MoBi$_{14}$O$_{24}$ (space group P1) by HSE => calculated minimum direct band gap 4.07 eV, calculated E$_{g}$^SOC 3.62 eV, density 8.30 g/cc, formation energy ΔE$_{cp}$ relative to the most competing phases -4 meV per atom
NiSrTeO$_{6}$ (space group P312) by r²SCAN => calculated electronic band gap 1.70 eV
GaNa$_{3}$S$_{3}$ (space group P2$_{1}$/c) by r²SCAN => calculated minimum direct band gap 3.59 eV
AuK (space group Pm$\bar{3}$m) by r²SCAN => density 6.48 g/cc, formation energy ΔE$_{cp}$ relative to the most competing phases 32 meV per atom, E$_{coh}$ 2.44 eV per atom, total DOS at the Fermi energy 0.02 per eV per atom
GaIr$_{3}$U$_{2}$ (space group P6$_{3}$/mmc) by r²SCAN => highest magnetic moment on any atom 1.67 μB, spontaneous magnetization 0.43 T, magnitude of the spin polarization at the Fermi level 25 %, FM stabilisation energy against the most favourable competing order 11 meV per magnetic atom
Cu$_{2}$SiTeS$_{2}$ (space group Imm2) by HSE => calculated electronic band gap 1.54 eV
B15AsSe16 (space group Cm) by r2SCAN+D4 => net spin moment 0.00 μB per atom
Ba2SiTe4 (space group P21/m) by HSE => calculated electronic band gap 1.77 eV
AlCuPt$_{2}$ (space group P4/mmm), neutral Cu vacancy by r²SCAN => change in net spin moment caused by a single vacancy 0.00 μB
cubic double perovskite WMgBa$_{2}$O$_{6}$ by r2SCAN+rVV10 => calculated electronic band gap 3.32 eV
Rb2FeO4 (space group Pnma) by r²SCAN => density 3.78 g/cc, formation energy ΔE$_{cp}$ relative to the most competing phases -137 meV per atom, E$_{coh}$ 4.07 eV per atom
Ni$_{20}$La$_{15}$P$_{20}$O$_{10}$N (space group I4/m), no spin by r²SCAN => V/N 16.1 Å³/atom
Cu$_{3}$DyBa$_{2}$O$_{7}$ (space group Pmmm) by r²SCAN => formation enthalpy -2.07 eV per atom
AlHf$_{3}$ (space group P6$_{3}$/mmc) by r²SCAN => density 11.52 g/cc, formation energy ΔE$_{cp}$ relative to the most competing phases 18 meV per atom, E$_{coh}$ 5.91 eV per atom, total DOS at the Fermi energy 0.53 per eV per atom
InRh$_{2}$Te (space group P2$_{1}$/c), (110) slab by r²SCAN => surface energy 0.98 J/m^2
PbCd$_{7}$Be$_{8}$Ge$_{16}$P$_{32}$ (space group I$\bar{4}$) by HSEsol => V/N 19.6 Å³/atom
CaPtGe (space group Pnma) by r²SCAN => area-averaged γ of the equilibrium crystal shape (ECS) 0.91 J/m^2, area fraction of the dominant facet family in the Wulff shape 45 %, equilibrium morphology flatness 1.101, crystal elongation from the Wulff construction 1.2, particle sphericity from the Wulff construction 0.91, formation energy of a 5-nanometer particle -0.833 eV per atom
Ruddlesden–Popper Zr$_{2}$Ba$_{3}$O$_{7}$, (001) slab by r²SCAN => ionization potential (IP) 4.04 eV
antifluorite Na$_{2}$O, (111) slab by RPBE (remark: on (111), next to Na and O) => DFT-RPBE energy of side-by-side H$_{2}$ dissociation products -0.58 eV
GaGd$_{3}$N (space group Pm$\bar{3}$m), (100) slab by r²SCAN => molecular H$_{2}$ adsorption energy (DFT, r2SCAN) -0.14 eV
Ti2C (space group I41/amd) by r²SCAN => net spin moment 0.00 μB per atom
half-Heusler BiCuMg (space group F$\bar{4}$3m), (110) slab by the study of a molecule's splitting in DFT (RPBE, on a path from the gas that only a learned potential relaxed) (remark: on (110)) => RPBE activation energy for O$_{2}$ dissociation from the gas phase 0.00 eV
Sr3FeTiO7 (space group I4mm) by r²SCAN => density 5.25 g/cc, formation energy ΔE$_{cp}$ relative to the most competing phases 5 meV per atom, E$_{coh}$ 5.79 eV per atom, total DOS at the Fermi energy 0.07 per eV per atom
Ni$_{2}$Co$_{7}$ (space group P$\bar{3}$1m) by r²SCAN => highest magnetic moment on any atom 2.04 μB, spontaneous magnetization 1.72 T, magnitude of the spin polarization at the Fermi level 71 %, FM stabilisation energy against the most favourable competing order 102 meV per magnetic atom
Ca$_{4}$YO$_{10}$B$_{3}$ (space group Cm) by HSE => formation enthalpy -3.10 eV per atom
Pd$_{4}$Mn (space group I4/m), (121) slab by r²SCAN (remark: on (121)) => r²SCAN barrier height E$_{b}$ for dissociative chemisorption of gaseous H$_{2}$S 0.00 eV
GaAgTeSe (space group Cc) by r²SCAN => formation enthalpy -0.43 eV per atom
TaLuO$_{4}$ (space group Pbcn) by r2SCAN+rVV10 => formation enthalpy -3.54 eV per atom
black dioptase (CuSiO$_{3}$) by r2SCAN+U+rVV10 => net spin moment 0.00 μB per atom
Pd$_{3}$Se$_{4}$ (space group Fd$\bar{3}$m), (111) slab by RPBE => work function φ 4.77 eV
IrSnSe (space group P2$_{1}$) by r²SCAN => V/N 20.4 Å³/atom
Mg2ZrIr3 (space group Cmmm), (001) surface by GGA-PBEsol => surface energy 2.17 J/m^2